Computed values

Crystal, Symmetry, Theory, Remark, Energy of mixing from In2GaAs3 and Al2GaAs3 in the Cm structure [meV/atom]
triclinic AlAs12Ga4In7, #1, PBE+D4, doubtful: it includes the strain energy of another functional's geometry, 5.175
triclinic Al3As6Ga2In, #1, PET-OMat-S (machine-learned potential), -, 4.305